Relaxed structures from a DFT study of interstitial Cu at the threading screw (c-type) dislocation in ZnO (P63mc)

They can include metastable forms and reference structures, such as a clean host or a free molecule. Learned potentials proposed many of the starting structures, and made any amorphous part.

The defect in the dipole's cell (CuO336Zn336, charge +1), relaxed in r2SCAN:
673
Lattice="17.7143 -19.567 2.6031 20.9673 19.567 -2.603 0 0 10.4225" pbc="T T T"
O 27.649 12.114 -1.497
O 18.049 12.104 -1.406
O 16.464 14.875 -1.417
O 21.232 12.129 -1.276
O 24.445 12.132 -1.306
O 19.62 14.963 -1.186
Zn 14.75 10.24 -1.057
O 22.841 14.953 -1.126
Zn 27.702 10.238 -0.912
Zn 16.384 12.985 -0.868
O 21.218 17.768 -0.883
Zn 16.387 7.48 -0.849
Zn 26.07 7.457 -0.755
Zn 18.001 10.236 -0.794
Zn 19.601 7.44 -0.659
Zn 21.222 10.252 -0.678
Zn 24.458 10.255 -0.715
Zn 26.091 13.041 -0.715
Zn 19.607 13.059 -0.663
Zn 17.977 4.653 -0.567
Zn 22.837 7.455 -0.624
Zn 22.844 13.05 -0.61
Zn 17.976 15.86 -0.589
Zn 21.213 4.661 -0.451
Zn 24.457 4.664 -0.484
Zn 21.225 15.844 -0.438
Zn 19.601 1.882 -0.209
Zn 22.823 1.883 -0.172
O 32.296 1.855 -0.202
O 5.135 4.657 -0.13
Zn 21.185 -0.901 0.132
Zn 1.888 0.901 0.057
Zn 5.123 0.89 0.07
Zn 34.023 0.892 0.125
Zn 37.327 0.893 0.08
O 8.307 4.778 0.075
Zn 14.591 -0.89 0.189
Zn 24.421 -0.891 0.215
Zn 8.316 0.845 0.175
O 9.768 2.129 0.161
O 34.002 4.617 0.169
O 29.145 -2.075 0.356
Zn 27.626 -0.843 0.431
O 9.992 7.463 0.423
Zn 16.337 -3.668 0.524
Zn 6.732 3.664 0.483
Zn 26.026 -3.672 0.64
O 11.647 4.649 0.602
O 11.593 10.265 0.585
Zn 11.536 1.534 0.746
O 30.767 4.599 0.697
O 30.931 -4.634 0.754
O 13.211 7.467 0.792
Zn 13.126 -3.595 0.854
Zn 32.462 3.584 0.875
Zn 9.828 3.922 0.918
Zn 8.28 6.577 0.854
O 29.239 7.427 0.93
O 14.806 10.271 0.923
Zn 27.601 -6.567 0.995
Zn 30.853 -1.539 1.001
O 8.277 -4.623 1.077
Zn 29.139 -3.882 1.138
O 32.717 -1.981 1.119
O 13.442 1.994 1.079
O 14.828 4.695 1.144
O 16.42 7.466 1.129
O 27.632 10.233 1.066
O 16.409 13.083 1.107
Zn 11.562 -6.505 1.234
O 9.953 -1.724 1.188
O 27.604 4.627 1.229
Zn 11.536 6.523 1.221
O 26.013 7.444 1.22
O 18.019 10.27 1.183
Zn 30.917 6.47 1.344
O 19.606 7.434 1.319
O 21.215 10.269 1.3
O 24.422 10.273 1.263
O 19.616 13.102 1.315
O 26.04 13.085 1.266
Zn 9.95 -9.33 1.376
Zn 30.855 -6.532 1.354
O 5.1 -4.62 1.387
O 17.984 4.608 1.413
O 22.815 7.444 1.356
Zn 13.135 9.333 1.396
O 22.823 13.088 1.367
O 18.007 15.927 1.391
Zn 9.97 -3.7 1.496
O 29.169 1.773 1.515
O 21.201 4.617 1.529
O 24.423 4.621 1.498
Zn 29.304 9.304 1.54
O 21.222 15.896 1.54
Zn 8.349 -6.517 1.605
O 6.712 -1.816 1.56
O 35.687 -1.758 1.629
Zn 14.741 12.129 1.556
Zn 32.502 -3.848 1.705
O 3.496 -1.81 1.71
O 16.341 1.765 1.675
O 25.997 1.819 1.734
Zn 13.14 3.822 1.658
Zn 29.297 3.786 1.741
Zn 27.676 6.539 1.745
Zn 14.748 6.583 1.661
Zn 16.364 9.343 1.708
Zn 27.665 12.076 1.743
O 19.573 1.805 1.772
O 22.802 1.813 1.809
Zn 26.055 9.322 1.812
Zn 17.985 12.126 1.827
Zn 16.364 14.923 1.796
Zn 17.964 6.516 1.913
Zn 19.595 9.318 1.894
Zn 22.827 9.33 1.934
Zn 24.449 12.128 1.927
Zn 6.758 -3.745 1.988
O 1.883 0.982 2.038
Zn 16.324 3.718 2.004
Zn 21.203 6.526 2.028
Zn 24.44 6.534 1.987
Zn 21.209 12.127 1.955
Zn 19.586 14.931 2.046
Zn 3.507 -3.734 2.148
O 17.921 -0.997 2.099
O 21.199 -0.981 2.116
O 5.143 0.982 2.057
O 37.294 0.997 2.057
O 33.923 1.089 2.146
Zn 26.067 3.761 2.135
Zn 22.834 14.914 2.105
O 14.56 -1.053 2.221
O 24.474 -0.979 2.202
Zn 11.065 -0.658 2.245
O 8.36 1.007 2.174
Zn 19.568 3.733 2.201
Zn 22.813 3.741 2.238
Zn 8.264 -0.931 2.259
Zn 34.012 -0.918 2.252
Zn 14.615 0.956 2.294
Zn 21.215 17.694 2.35
O 19.595 -14.909 2.405
O 19.573 -3.755 2.384
O 22.829 -3.748 2.433
Zn 5.124 -0.959 2.415
O 27.742 -0.995 2.434
Zn 37.31 -0.944 2.433
Zn 30.353 0.612 2.407
O 16.324 -14.91 2.481
O 16.318 -3.761 2.502
Zn 1.882 -0.949 2.45
Zn 17.941 0.942 2.472
Zn 21.175 0.949 2.529
Zn 27.502 0.941 2.516
O 6.756 3.755 2.473
O 17.965 -12.131 2.606
O 21.216 -12.116 2.586
O 19.588 -9.326 2.633
O 17.962 -6.535 2.61
O 21.204 -6.526 2.572
O 26.08 -3.74 2.627
Zn 24.393 0.961 2.56
O 24.43 -12.073 2.718
O 16.346 -9.35 2.742
O 22.823 -9.302 2.679
O 24.456 -6.523 2.695
O 11.543 1.106 2.683
O 14.708 -12.134 2.791
O 14.719 -6.585 2.808
O 13.077 -3.809 2.841
Zn 19.556 -1.834 2.821
Zn 3.511 1.829 2.771
Zn 35.682 1.833 2.818
O 8.348 6.566 2.83
O 26.075 -9.32 2.88
Zn 16.285 -1.814 2.857
Zn 22.81 -1.829 2.872
Zn 6.726 1.824 2.893
O 9.951 3.846 2.869
O 32.433 3.833 2.851
Zn 17.979 -15.875 2.968
Zn 21.215 -15.885 2.964
O 13.093 -9.338 3.003
O 27.683 -6.53 2.973
O 30.917 -1.11 2.963
O 9.982 9.319 3.031
Zn 14.747 -15.886 3.12
O 11.457 -12.144 3.11
Zn 17.965 -4.629 3.127
Zn 21.188 -4.627 3.09
O 29.279 -3.761 3.107
Zn 26.047 -1.821 3.051
Zn 5.106 4.632 3.09
Zn 19.601 -13.082 3.159
Zn 22.815 -13.083 3.217
Zn 19.591 -7.447 3.231
O 11.488 -6.522 3.214
Zn 24.412 -4.625 3.209
Zn 9.822 1.914 3.2
O 11.597 6.494 3.203
Zn 16.373 -13.086 3.257
Zn 17.993 -10.278 3.286
Zn 21.203 -10.263 3.26
Zn 16.388 -7.471 3.342
Zn 22.802 -7.429 3.277
O 30.919 -6.493 3.336
Zn 14.77 -4.686 3.313
Zn 34.145 4.683 3.348
O 30.844 6.489 3.326
Zn 24.401 -10.231 3.393
O 9.881 -9.329 3.354
Zn 13.194 -1.947 3.405
Zn 32.613 1.973 3.387
Zn 8.255 4.678 3.382
O 13.198 9.292 3.375
Zn 13.141 -13.096 3.5
Zn 14.765 -10.273 3.467
Zn 26.009 -7.452 3.478
Zn 27.573 -4.66 3.54
O 9.768 -3.848 3.465
Zn 29.209 -1.866 3.543
O 29.245 9.3 3.52
O 14.81 12.103 3.534
Zn 13.162 -7.468 3.635
O 8.25 -6.559 3.584
O 13.135 3.576 3.626
O 14.783 6.454 3.635
Zn 9.921 7.443 3.641
Zn 27.638 -10.242 3.657
O 32.517 -3.646 3.67
O 29.093 3.881 3.681
O 27.592 6.568 3.722
O 16.406 9.281 3.685
O 27.631 12.101 3.721
Zn 11.55 -10.286 3.783
Zn 29.242 -7.437 3.79
Zn 11.544 -4.635 3.807
O 26.015 9.331 3.789
Zn 11.531 10.249 3.82
O 18.035 12.097 3.802
O 16.464 14.898 3.769
Zn 11.473 4.637 3.855
Zn 30.916 4.611 3.92
O 17.997 6.46 3.891
O 19.622 9.283 3.871
O 22.824 9.306 3.913
O 21.228 12.125 3.934
O 24.437 12.146 3.905
Zn 9.949 -7.469 4.002
Zn 30.834 -4.647 3.979
O 6.683 -3.653 3.977
O 11.349 -1.386 3.96
O 30.718 1.536 3.995
O 16.366 3.64 3.982
O 21.212 6.478 4.006
O 24.415 6.484 3.967
Zn 13.117 7.435 4.041
O 19.624 14.947 4.028
O 3.47 -3.676 4.127
O 26.015 3.663 4.123
Zn 29.311 7.44 4.142
O 22.845 14.955 4.085
O 8.19 -0.796 4.24
O 19.586 3.673 4.178
O 22.804 3.674 4.216
Zn 14.746 10.232 4.156
Zn 9.561 -2.153 4.335
O 34.063 -0.794 4.25
O 14.601 0.836 4.291
Zn 14.679 4.603 4.334
Zn 27.688 10.227 4.307
Zn 16.375 13.011 4.323
O 21.228 17.759 4.331
Zn 8.274 -4.771 4.359
Zn 32.348 -1.796 4.365
O 1.865 -0.888 4.429
O 5.071 -0.879 4.394
O 37.315 -0.879 4.41
O 17.929 0.886 4.448
Zn 12.75 1.72 4.352
Zn 16.343 7.426 4.358
Zn 17.979 10.224 4.411
O 27.53 0.83 4.481
O 21.179 0.892 4.506
O 24.398 0.885 4.537
Zn 27.579 4.804 4.526
Zn 19.576 7.434 4.549
Zn 26.025 7.499 4.466
Zn 21.207 10.248 4.533
Zn 24.438 10.273 4.499
Zn 19.598 13.044 4.547
Zn 26.085 13.053 4.498
Zn 5.106 -4.656 4.613
Zn 28.903 2.186 4.561
Zn 17.927 4.635 4.647
Zn 22.813 7.458 4.589
Zn 22.835 13.054 4.603
Zn 17.978 15.834 4.636
Zn 24.415 4.669 4.724
O 16.347 -1.879 4.845
O 19.595 -1.875 4.802
Zn 35.65 -1.854 4.826
O 3.558 1.881 4.751
Zn 16.228 1.85 4.803
O 35.801 1.921 4.79
Zn 21.182 4.658 4.76
Zn 21.225 15.838 4.773
O 17.966 -15.801 4.946
O 21.221 -15.813 4.944
Zn 3.481 -1.881 4.949
Zn 6.685 -1.875 4.883
O 22.862 -1.873 4.853
O 6.845 1.864 4.876
O 26.167 -1.859 5.038
Zn 19.536 1.875 4.994
O 14.711 -15.786 5.093
O 19.603 -13.032 5.137
O 17.965 -4.649 5.106
O 21.221 -4.646 5.069
O 10.177 1.881 5.131
Zn 22.778 1.886 5.05
Zn 25.978 1.907 5.054
O 5.172 4.648 5.073
O 16.351 -13.027 5.234
O 22.84 -13.026 5.197
O 21.221 -10.232 5.239
O 19.598 -7.441 5.21
O 24.489 -4.638 5.192
O 17.988 -10.253 5.263
O 16.381 -7.485 5.319
O 22.845 -7.426 5.256
O 14.788 -4.778 5.293
Zn 17.971 -0.892 5.321
Zn 21.212 -0.9 5.342
Zn 1.933 0.903 5.265
Zn 5.178 0.891 5.285
Zn 37.401 0.901 5.276
O 32.838 2.199 5.323
O 34.171 4.817 5.325
Zn 17.978 -17.727 5.369
O 14.732 -10.229 5.444
O 24.453 -10.219 5.369
O 13.323 -2.133 5.38
Zn 24.467 -0.893 5.416
Zn 14.773 -0.848 5.402
Zn 8.518 0.882 5.377
Zn 34.258 0.876 5.368
O 8.422 4.651 5.351
O 13.111 -12.987 5.472
O 26.086 -7.441 5.455
O 27.729 -4.637 5.512
Zn 19.602 -14.938 5.637
O 13.098 -7.463 5.618
Zn 19.592 -3.678 5.618
O 29.541 -1.78 5.57
Zn 27.756 -0.845 5.621
O 10.007 7.448 5.62
Zn 16.377 -14.937 5.727
Zn 16.359 -3.666 5.713
Zn 22.825 -3.681 5.663
Zn 6.757 3.66 5.714
Zn 18 -12.134 5.84
Zn 21.209 -12.117 5.818
O 11.49 -10.265 5.764
O 29.319 -7.455 5.769
Zn 17.991 -6.482 5.836
Zn 21.206 -6.48 5.806
O 11.444 -4.651 5.804
O 11.64 4.645 5.828
O 11.593 10.249 5.798
Zn 19.602 -9.301 5.865
Zn 22.809 -9.286 5.917
Zn 24.431 -6.478 5.928
Zn 26.049 -3.661 5.878
Zn 31.055 1.495 5.886
O 30.806 4.645 5.917
Zn 14.787 -12.11 6.009
Zn 24.4 -12.096 5.964
Zn 16.403 -9.335 5.975
O 9.876 -7.469 5.984
O 30.945 -4.665 5.952
Zn 11.552 -1.549 5.956
Zn 8.337 6.489 6.047
O 13.201 7.443 6.016
Zn 26.033 -9.306 6.111
Zn 14.808 -6.583 6.058
Zn 13.262 -3.928 6.132
Zn 9.968 3.58 6.061
Zn 32.642 3.966 6.139
O 29.232 7.464 6.127
O 14.805 10.249 6.133
Zn 13.163 -9.332 6.232
Zn 27.649 -6.5 6.195
O 8.258 -4.699 6.334
Zn 29.271 -3.663 6.255
O 9.647 -1.999 6.278
O 14.808 4.61 6.307
O 16.405 7.435 6.334
O 27.644 10.279 6.287
O 16.44 13.012 6.301
Zn 11.56 -12.137 6.352
Zn 11.552 -6.529 6.416
O 32.553 -1.86 6.381
O 13.131 1.711 6.42
O 26.016 7.471 6.444
O 18.025 10.234 6.387
O 29.112 1.94 6.497
O 27.616 4.684 6.498
Zn 11.522 6.492 6.458
Zn 30.909 6.527 6.544
O 19.612 7.425 6.528
O 21.222 10.266 6.513
O 24.426 10.285 6.477
O 19.626 13.089 6.527
O 26.054 13.104 6.477
Zn 9.953 -9.336 6.583
Zn 30.85 -6.527 6.593
O 5.099 -4.609 6.593
O 17.987 4.612 6.63
O 22.822 7.443 6.568
Zn 13.135 9.312 6.606
O 22.834 13.092 6.581
O 18.019 15.914 6.625
Zn 13.115 3.686 6.723
O 21.214 4.614 6.74
O 24.437 4.615 6.704
Zn 32.489 -3.786 6.806
O 35.703 -1.807 6.813
O 16.374 1.81 6.8
Zn 14.737 6.505 6.833
Zn 29.309 9.335 6.752
Zn 14.749 12.109 6.754
O 21.238 15.897 6.752
Zn 8.338 -6.587 6.853
Zn 9.943 -3.831 6.856
O 3.506 -1.806 6.931
O 6.743 -1.77 6.856
Zn 16.362 9.313 6.909
Zn 30.881 -1.044 6.95
O 19.589 1.81 6.976
O 22.832 1.81 7.029
O 26.084 1.786 7.023
Zn 29.312 3.803 6.964
Zn 27.684 6.593 6.985
Zn 26.068 9.355 7.029
Zn 18.013 12.081 7.039
Zn 16.431 14.816 7.028
Zn 17.965 6.52 7.122
Zn 19.607 9.305 7.105
Zn 22.837 9.33 7.146
Zn 24.467 12.142 7.138
Zn 6.759 -3.722 7.189
O 1.938 0.979 7.247
Zn 16.325 3.739 7.226
Zn 21.211 6.522 7.239
Zn 24.449 6.531 7.195
Zn 21.225 12.124 7.167
O 18.032 -17.67 7.346
O 17.953 -0.984 7.309
O 21.215 -0.977 7.324
O 5.191 0.993 7.269
O 34.304 0.984 7.339
O 37.407 0.983 7.259
Zn 26.082 3.745 7.34
Zn 19.611 14.918 7.256
Zn 22.855 14.921 7.316
Zn 3.51 -3.731 7.366
O 14.729 -1.017 7.403
O 24.475 -0.984 7.397
Zn 34.045 -0.948 7.431
O 8.547 1.049 7.41
Zn 19.577 3.736 7.405
Zn 8.462 -0.959 7.481
Zn 12.028 0.629 7.468
Zn 14.822 0.92 7.491
Zn 22.828 3.739 7.454
O 19.626 -14.907 7.617
O 19.59 -3.747 7.598
O 22.839 -3.749 7.642
O 27.779 -0.999 7.623
Zn 37.306 -0.953 7.624
Zn 5.135 -0.946 7.641
O 31.359 0.744 7.561
Zn 21.241 17.699 7.556
O 16.372 -14.895 7.705
O 16.337 -3.757 7.704
Zn 1.886 -0.949 7.663
Zn 17.956 0.957 7.668
Zn 21.194 0.953 7.735
Zn 27.808 1.007 7.667
O 6.777 3.755 7.693
O 17.992 -12.121 7.818
O 21.238 -12.121 7.798
O 19.604 -9.325 7.844
O 17.977 -6.531 7.816
O 21.216 -6.53 7.783
Zn 24.445 0.955 7.764
O 24.474 -12.121 7.939
O 22.841 -9.318 7.894
O 24.459 -6.525 7.906
O 26.083 -3.733 7.855
O 11.541 -1.131 7.903
O 14.768 -12.058 7.987
O 16.374 -9.323 7.952
O 14.742 -6.569 8.035
Zn 19.58 -1.826 8.038
Zn 3.559 1.837 7.981
Zn 6.818 1.808 8.041
O 10.017 3.796 8.049
O 8.364 6.573 8.022
O 26.079 -9.336 8.087
O 13.137 -3.855 8.084
Zn 16.363 -1.827 8.131
Zn 22.821 -1.829 8.082
Zn 35.869 1.843 8.103
O 32.496 3.825 8.107
Zn 18.01 -15.876 8.182
Zn 21.243 -15.885 8.173
O 13.103 -9.315 8.213
O 27.683 -6.56 8.17
O 29.299 -3.794 8.236
Zn 26.059 -1.794 8.232
Zn 32.799 1.915 8.155
Zn 14.776 -15.883 8.31
O 11.478 -12.107 8.338
Zn 17.986 -4.629 8.328
Zn 21.201 -4.63 8.301
Zn 5.129 4.625 8.313
Zn 19.618 -13.082 8.371
Zn 22.833 -13.094 8.432
Zn 19.601 -7.448 8.442
O 11.487 -6.499 8.399
Zn 24.418 -4.627 8.425
Zn 13.267 -1.926 8.43
O 11.597 6.508 8.439
Zn 16.392 -13.069 8.459
Zn 18.007 -10.272 8.501
Zn 21.215 -10.268 8.472
Zn 22.812 -7.442 8.487
Zn 8.321 4.672 8.518
O 30.838 6.454 8.528
Zn 24.42 -10.268 8.598
O 9.882 -9.293 8.565
Zn 16.412 -7.457 8.57
O 30.912 -6.514 8.572
Zn 14.833 -4.684 8.599
Zn 9.905 1.934 8.611
Zn 34.206 4.669 8.62
O 13.201 9.31 8.586
Zn 13.213 -12.962 8.741
Zn 14.79 -10.219 8.686
Zn 26.01 -7.466 8.68
Zn 27.6 -4.681 8.698
O 13.322 3.834 8.692
O 29.25 9.283 8.731
O 14.817 12.111 8.736
Zn 13.164 -7.444 8.836
O 8.3 -6.462 8.828
O 32.598 -3.844 8.79
O 9.946 -3.59 8.824
Zn 29.08 -1.947 8.797
O 14.836 6.545 8.814
Zn 27.638 -10.264 8.866
Zn 9.919 7.444 8.863
O 16.424 9.32 8.889
Zn 11.553 -10.243 8.997
Zn 29.234 -7.454 9.007
O 30.948 -1.334 9.012
O 29.24 3.591 8.963
Zn 11.544 4.621 9.028
O 27.645 6.484 8.959
O 26.039 9.304 9.004
Zn 11.528 10.244 9.029
Zn 11.611 -4.644 9.059
Zn 30.965 4.59 9.135
O 18.016 6.475 9.103
O 19.635 9.288 9.084
O 22.835 9.303 9.124
Zn 9.966 -7.438 9.235
Zn 30.835 -4.644 9.177
O 6.717 -3.645 9.167
O 11.746 1.365 9.18
O 16.406 3.645 9.216
O 21.23 6.479 9.217
O 24.435 6.477 9.173
Zn 13.136 7.449 9.232
O 3.496 -3.673 9.344
O 26.043 3.66 9.319
O 34.158 -0.812 9.444
O 19.619 3.674 9.385
O 22.834 3.677 9.431
Zn 29.33 7.43 9.375
Zn 8.398 -4.611 9.528
Zn 10.31 -1.73 9.543
O 8.474 -0.837 9.481
O 14.908 0.785 9.471
Zn 6.738 -7.428 9.552
Zn 32.727 -2.105 9.565
O 1.897 -0.89 9.643
O 5.152 -0.887 9.618
O 37.346 -0.872 9.609
O 18.022 0.875 9.647
Zn 13.531 2.138 9.559
Zn 14.81 4.76 9.592
Cu 31.299 0.372 9.679
O 27.692 0.835 9.695
O 21.223 0.888 9.713
O 24.441 0.876 9.743
Zn 27.696 4.67 9.677
Zn 5.15 -4.635 9.826
Zn 6.846 -1.854 9.986
O 19.564 -1.875 10.02
O 3.509 1.882 9.961
O 6.749 1.88 10.029
Zn 29.241 1.956 9.985
O 16.267 -1.868 10.115
O 22.829 -1.877 10.065
Zn 35.716 -1.856 10.065
Zn 16.402 1.869 10.126
O 35.652 1.882 10.084
O 17.994 -15.802 10.164
O 21.241 -15.807 10.153
Zn 3.533 -1.871 10.151
O 26.088 -1.866 10.223
Zn 26.063 1.883 10.162
O 14.743 -15.797 10.306
O 19.602 -13.023 10.349
O 17.933 -4.645 10.311
O 21.198 -4.648 10.28
O 16.353 -13.015 10.441
O 22.84 -13.034 10.41
O 21.211 -10.232 10.45
O 19.577 -7.436 10.422
O 24.455 -4.649 10.405
O 12.941 -1.89 10.36
O 17.97 -10.234 10.479
O 16.336 -7.443 10.545
O 22.826 -7.432 10.465
Zn 17.928 -0.895 10.538
Zn 18.054 -17.726 10.593
O 24.439 -10.234 10.574
O 14.677 -4.66 10.569
O 13.124 -13.009 10.717
O 14.724 -10.226 10.664
O 26.048 -7.478 10.658
O 27.643 -4.738 10.681
Zn 19.626 -14.928 10.848
O 27.692 -10.249 10.847
O 13.079 -7.458 10.816
Zn 19.569 -3.681 10.828
Zn 16.405 -14.92 10.919
Zn 22.802 -3.684 10.875
Zn 18.001 -12.119 11.05
Zn 21.214 -12.116 11.03
O 11.485 -10.27 10.976
O 29.306 -7.456 10.989
Zn 21.192 -6.482 11.016
O 11.452 -4.655 11.031
Zn 19.595 -9.296 11.077
Zn 22.804 -9.292 11.124
Zn 17.974 -6.475 11.055
Zn 24.414 -6.487 11.137
Zn 14.798 -12.101 11.238
Zn 24.41 -12.113 11.163
Zn 16.385 -9.302 11.189
O 9.885 -7.459 11.211
Zn 26.015 -9.334 11.323
Zn 14.749 -6.502 11.256
Zn 13.153 -9.318 11.446
Zn 11.551 -12.144 11.553
O 17.967 -17.68 12.573
